DFT results

With r2SCAN+rVV10, we obtain for a 6-atom Ir cluster on α-cristobalite SiO2(101) at 4.9 Cl nm⁻² (most stable cluster geometry obtained, surface reaction not included) (remark: this method missed its lab check; includes a change of depth between the clusters; rests on an intact structure that is metastable against reacting with the surface) a splitting energy into 4-atom + 2-atom adsorbed clusters of 4.74 eV.
Calculations on a 6-atom Zn cluster on Mo(110), with half a layer of O in threefold hollows (2×1) (lowest form found, unreacted with the surface) with PBEsol (remark: the same calculation in r2SCAN+rVV10 missed its lab check; a larger cell may hold a lower, longer shape; rests on an intact structure that is metastable against reacting with the surface; the flat form isn't level) yield a splitting energy into 4-atom + 2-atom adsorbed clusters of 0.39 eV.
With PBEsol, we obtain for a 6-atom magnesium nucleus on the clean InP(110) surface (most stable cluster geometry obtained, surface reaction not included) (remark: the same calculation in r2SCAN+rVV10 missed its lab check; a larger cell may hold a lower, longer shape; rests on an intact structure that is metastable against reacting with the surface; the flat form isn't level) a splitting energy into 4-atom + 2-atom adsorbed clusters of 1.19 eV.